We ran LDA on r²SCAN+rVV10 geometries on a parallel-plate capacitor of wurtzite-type Al0.67Sc0.33N(0001) with both Mo(110) plates grounded (8 cation planes thick, ordered alloy with zigzag chains of the rarer cation, bcc Mo strained to fit the film, single domain, with 1/3 F added for each outermost cation at its top interface, at the bottom electrode) (remark: the same calculation in r2SCAN+rVV10 missed its lab check; an interface reacted; includes any change in the interface's bonding) and found that its change in the electron barrier on polarization switching (pointing away from the electrode minus toward it) is -0.33 eV.